rhombohedral NaScTe2 in R-3m, rhombohedral, temperature: 600, bands: hse06, carriers: electrons, doping: 19 by AMSET without the carriers' screening of phonons (r2SCAN's bands fitted to HSE06's, with spin-orbit coupling) => electron mobility at 600 K (AMSET) 13 cm²/(V s), μ_e (AMSET, 600 K, second-best axis) 15 cm²/(V s), fraction of electron scattering due to polar phonons in the pure crystal at 600 K 98 %, intrinsic electron–polar-phonon scattering rate at 600 K 222.8 per ps, electron drift mobility μ computed using AMSET at a carrier density of 10¹⁹ cm⁻³ and 600 K 12 cm²/(V s), AMSET n-type conductivity at 600 K for n = 10¹⁹ cm⁻³ 19 S/cm
TlScSe2 in R-3m, temperature: 600, carriers: electrons, doping: 19 by AMSET, without screening, in r2SCAN with spin-orbit coupling => electron mobility at 600 K (AMSET) 3 cm²/(V s), Seebeck coefficient calculated with AMSET at 600 K and an electron concentration of 10¹⁹ cm⁻³ -558 uV/K